Calculated properties

- SrNi2P2 (I4/mmm), (110) in-plane biaxial strain of +2.4%, no out-of-plane cell relaxation: r2SCAN mean distance to the nearest neighbour 2.449 Å, shortest distance from P to its first shell of neighbours 2.244 Å, longest distance from P to its first shell of neighbours 2.244 Å
- Mg2Y2MnS6 (C2/m), in the Mg2Sc2MnS6 lattice: r2SCAN mean distance to the nearest neighbour 2.535 Å, mean distance from the Y site to its 6 nearest neighbours 2.667 Å
- In2Ga4PSb5 (Cm), in the In2Al4PSb5 lattice: r2SCAN mean distance to the nearest neighbour 2.601 Å, mean distance from the Ga site to its 4 nearest neighbours 2.658 Å
- Cr3Au5 (Cmmm), (001) in-plane biaxial strain of +3%, no out-of-plane cell relaxation: PBEsol (remark: not the ground state) mean distance to the nearest neighbour 2.794 Å, shortest distance from Cr to its first shell of neighbours 2.710 Å, longest distance from Cr to its first shell of neighbours 3.170 Å
- LiCrTe2 (P-3m1), 120° spin spiral: PBEsol mean distance to the nearest neighbour 2.767 Å
- ordered Sr0.5Ca0.5RuO3 (P4/mmm), in the SrCaSn2O6 lattice: r2SCAN mean distance to the nearest neighbour 2.188 Å, mean distance from the Ru site to its 6 nearest neighbours 2.023 Å
- Ca2TaO3 (C2/m): r2SCAN (remark: doubtful: the cells may be in different spin or electronic states, so their differences needn't come from the stated change) mean distance to the nearest neighbour 2.287 Å, lattice constant a 5.562 Å, lattice constant b 10.28 Å, lattice constant c 3.115 Å, mean distance from the Ta site to its 6 nearest neighbours 2.284 Å
- FePtNi4 (Cmmm), (100) in-plane biaxial strain of +4.5%, no out-of-plane cell relaxation: r2SCAN mean distance to the nearest neighbour 2.563 Å, shortest distance from Ni to its first shell of neighbours 2.499 Å, longest distance from Ni to its first shell of neighbours 2.704 Å
- FrRb2VTe4 (I-42m), in the FrRb2TaTe4 lattice: HSE06 mean distance to the nearest neighbour 2.952 Å, mean distance from the V site to its 4 nearest neighbours 2.494 Å
- CoPd2CuSn4 (P3m1), in the CoAu2CuSn4 lattice: r2SCAN mean distance to the nearest neighbour 2.658 Å, mean distance from the Pd site to its 8 nearest neighbours 2.787 Å
- Ti2PdAuGa4 (Amm2), on the lattice of Sc2PdAuGa4: r2SCAN mean distance to the nearest neighbour 2.592 Å, mean distance from the Ti site to its 17 nearest neighbours 3.174 Å
- orthorhombic SRO, applied [100]–[010] shear of +2.25%: r2SCAN mean distance to the nearest neighbour 2.084 Å, shortest distance from O to its first shell of neighbours 1.979 Å, longest distance from O to its first shell of neighbours 1.992 Å
- ordered Ta0.75Nb0.25FeCoGa (P-43m), (111) in-plane biaxial strain of +3%, no out-of-plane cell relaxation: PBEsol mean distance to the nearest neighbour 2.534 Å, shortest distance from Ga to its first shell of neighbours 2.526 Å, longest distance from Ga to its first shell of neighbours 2.611 Å
- HfWNbC3 (P3m1), on the lattice of TiWNbC3: r2SCAN mean distance to the nearest neighbour 2.182 Å, mean distance from the Hf site to its 6 nearest neighbours 2.232 Å
- BePb3Te3S (R3m), on the lattice of BeHg3Te3S: r2SCAN mean distance to the nearest neighbour 2.425 Å, mean distance from the Pb site to its 4 nearest neighbours 2.919 Å
- Ba2TlPCl2 (P-6m2), [1-100] axis strained by -2.25%, remaining dimensions unchanged: r2SCAN mean distance to the nearest neighbour 3.181 Å, shortest distance from P to its first shell of neighbours 3.135 Å, longest distance from P to its first shell of neighbours 3.141 Å
- UV2 (Fd-3m), +4.5% uniaxial strain along [001], other dimensions held: r2SCAN mean distance to the nearest neighbour 2.721 Å, shortest distance from U to its first shell of neighbours 3.025 Å, longest distance from U to its first shell of neighbours 3.194 Å
- BaPdBi2 (Cmcm), in the BaPdSb2 lattice: r2SCAN mean distance to the nearest neighbour 2.916 Å, mean distance from the Bi site to its first shell of neighbours 2.795 Å
- sulfur (Pnnm), (001) in-plane biaxial strain of +3%, no out-of-plane cell relaxation: r2SCAN+D3(BJ) mean distance to the nearest neighbour 2.052 Å, shortest distance from S to its first shell of neighbours 2.051 Å, longest distance from S to its first shell of neighbours 2.054 Å
- Y12AlSn3 (P4/mmm), applied [110]–[001] shear of +3.38%: r2SCAN mean distance to the nearest neighbour 3.361 Å, shortest distance from Y to its first shell of neighbours 3.337 Å, longest distance from Y to its first shell of neighbours 3.474 Å
- Si3Ge7 (I-4m2), +2.4% uniaxial strain along [100], other dimensions held: HSE06 mean distance to the nearest neighbour 2.431 Å, shortest distance from Si to its first shell of neighbours 2.388 Å, longest distance from Si to its first shell of neighbours 2.441 Å
- Ti2PdNiSi4 (Pm), in the Hf2PdNiSi4 lattice: r2SCAN mean distance to the nearest neighbour 2.501 Å, mean distance from the Ti site to its 12 nearest neighbours 2.877 Å
- GePtS2Te2 (P-3m1), on the lattice of GeSnS2Te2: r2SCAN+rVV10 mean distance to the nearest neighbour 2.579 Å, mean distance from the Pt site to its 6 nearest neighbours 2.654 Å
- niobium pentoxide (C2/m), applied [001]–[010] shear of +1.5%: HSE06 mean distance to the nearest neighbour 1.843 Å, shortest distance from O to its first shell of neighbours 1.805 Å, longest distance from O to its first shell of neighbours 1.898 Å